When CdZn4Se5 (space group I-4m2) is calculated with PBE+D3, the hole mass (harmonic mean over directions) is 0.213 m_e. We ran GGA-PBE on LaSnAlTiO6 (space group F-43m) (remark: doubtful) and found that its hole mass (harmonic mean over directions) is 0.882 m_e.